hexagonal Hf₅ZrTi₃ in P6₃/mcm / r2SCAN / density: 10.02 g/cm³ / energy above competing phases: 38 meV/atom / cohesive energy: 5.70 eV/atom / states at Fermi level: 0.75 per eV per atom
InₓGa₁₋ₓAs (x = 0.875)–In₀.₂₅Al₀.₇₅As₀.₇₅Sb₀.₂₅ heterointerface on a (001) InP substrate / HSE06 + spin-orbit coupling / electron barrier from the first layer into the second: 1.05 eV / hole barrier from the first layer into the second: 0.169 eV / computed first layer's gap: 0.369 eV / computed second layer's gap: 1.59 eV
P42/mnm IrO2(100) on P42/nmc ZrO2(100) / r2SCAN+rVV10 (remark: this method failed a lab check: work of separation) / work of separation: 2.16 J/m²
hexagonal ZnO (112̄0) on top of orthorhombic BiGaO₃ (001) / r2SCAN+rVV10 / work of separation: 1.52 J/m² / shortest distance across: 1.92 Å / interface dipole: -0.391 eV
rhombohedral NaHF₂ (011̄2)/hexagonal ZnO (101̄0) interface / r2SCAN+rVV10 with HSE06 band edges / valence offset (film less substrate): -3.89 eV / conduction offset (film less substrate): 3.00 eV
cubic NbN (100) on top of monoclinic Co₂Al₉ (001) / r2SCAN+rVV10 / work of separation: 2.39 J/m² / shortest distance across: 1.94 Å / contact potential: -0.639 eV
orthorhombic Ba₃P₄ (010) on top of tetragonal CuGaS₂ (101) / r2SCAN+rVV10 / work of separation: 1.07 J/m² / shortest distance across: 2.33 Å / interface dipole: -2.17 eV
P63mc AlN(10-10) on Pnnm FeAs2(010) / r2SCAN+rVV10 / work of separation: 1.56 J/m² / shortest distance across: 1.88 Å / interface dipole: -0.721 eV
hexagonal Ti₂AlN (101̄0) on top of tetragonal SnO₂ (100), lattice match 2 / r2SCAN+rVV10 / shortest distance across: 1.79 Å / interface dipole: -1.69 eV
Cd2TeF2 in P-3m1 / derived from HSE06 and from an estimate of the branch point (r2SCAN+rVV10) / shifted height of the branch point above the valence-band top: 0.41 eV
orthorhombic Pd₃S (001) on top of cubic BeS (110) / r2SCAN+rVV10 / shortest distance across: 2.21 Å / interface dipole: -0.0651 eV
tetragonal MgF₂ (110)/cubic TlCl (110) interface / r2SCAN+rVV10 with HSE06 band edges / valence offset (film less substrate): -4.05 eV / conduction offset (film less substrate): 3.32 eV
hexagonal TeO₃ in P6₃22 / r2SCAN+rVV10 / magnetic moment: 0.0 μB/atom
SnSe₂/GaSe vdW heterojunction / HSE06 with r2SCAN's spin-orbit shift / computed lower sheet's gap: 2.98 eV / computed upper sheet's gap: 1.45 eV
tetragonal TiAl (110) on top of cubic ZnSe (100) / r2SCAN+rVV10 (remark: this method failed a lab check: work of separation) / work of separation: 1.72 J/m²
cubic LaAlO₃ (110)/rhombohedral GeSb₂Te₄ (0001) interface / r2SCAN+rVV10 with HSE06 band edges / valence offset (film less substrate): -2.84 eV / conduction offset (film less substrate): 1.80 eV
cubic RbI (100) on top of cubic KF (100) / r2SCAN+rVV10 / work of separation: 0.242 J/m² / shortest distance across: 2.87 Å / interface dipole: 0.441 eV
cubic Fe₄N (100) on top of tetragonal ZnSiAs₂ (100), lattice match 2 / r2SCAN+rVV10 / shortest distance across: 2.31 Å / interface dipole: -0.822 eV
Bi₂Se₃/Sb₂Te₃ vdW heterojunction / r2SCAN+rVV10 with HSE06 band edges (remark: unreliable, as it has next to no gap) / electron barrier from the lower sheet into the upper: -0.614 eV
In₀.₃₇₅Ga₀.₆₂₅As₀.₀₆₂₅Sb₀.₉₃₇₅–In₀.₃₇₅Al₀.₆₂₅As₀.₆₂₅Sb₀.₃₇₅ heterointerface on a (001) In₀.₁₂₅Al₀.₈₇₅Sb substrate / HSE06 + spin-orbit coupling / electron barrier from the first layer into the second: 0.222 eV / hole barrier from the first layer into the second: 0.472 eV / computed first layer's gap: 0.246 eV / computed second layer's gap: 0.940 eV
trigonal TiTe₂ (0001) on top of cubic NaH (100) / r2SCAN+rVV10 / shortest distance across: 3.28 Å / interface dipole: 0.604 eV
cubic PbF₂ (111) on top of rhombohedral GeSb₂Te₄ (0001) / r2SCAN+rVV10 / work of separation: 0.347 J/m² / shortest distance across: 3.60 Å / interface dipole: 0.0455 eV
cubic ZrO₂ (111) contacted by hexagonal Nb₂GaC (0001) / r2SCAN+rVV10 with HSE06 band edges (remark: this method failed a lab check: a barrier's change between two metals on one substrate) / electron barrier: 1.03 eV / hole barrier: 3.97 eV
orthorhombic BaMgF₄ (010) on top of cubic SrF₂ (110) / r2SCAN+rVV10 / work of separation: 1.14 J/m² / shortest distance across: 2.43 Å / interface dipole: 1.34 eV
Fm-3m LiF(100) on Amm2 BaTiO3(100) / r2SCAN+rVV10 / work of separation: 1.39 J/m² / shortest distance across: 2.09 Å / interface dipole: -0.724 eV
cubic Pt (111) on top of hexagonal AlN (101̄0), lattice match 2 / r2SCAN+rVV10 (remark: this method failed a lab check: work of separation) / work of separation: 2.51 J/m²
Fm-3m NaI(100) on I4/mmm CaO2(001) / r2SCAN+rVV10 / work of separation: 0.282 J/m² / shortest distance across: 3.42 Å / interface dipole: -0.0363 eV
Rh (001) bonded to ZnO (112̄0) / r2SCAN+rVV10 / spacing: 1.95 Å
rhombohedral CuAlO₂ (011̄2) on top of cubic PbTe (100) / r2SCAN+rVV10 / work of separation: 0.503 J/m² / shortest distance across: 2.72 Å / interface dipole: -0.133 eV
cubic AgCl (100) on top of tetragonal Sr₂TiO₄ (001) / r2SCAN+rVV10 / work of separation: 1.10 J/m² / shortest distance across: 2.36 Å / interface dipole: 2.34 eV
hexagonal CsC₉ in P6/mmm / r2SCAN / density: 2.76 g/cm³ / energy above competing phases: 19 meV/atom / cohesive energy: 6.97 eV/atom / states at Fermi level: 0.21 per eV per atom
tetragonal SnO (001)/tetragonal ZrO₂ (100) interface / r2SCAN+rVV10 with HSE06 band edges / valence offset (film less substrate): 2.73 eV / conduction offset (film less substrate): -2.72 eV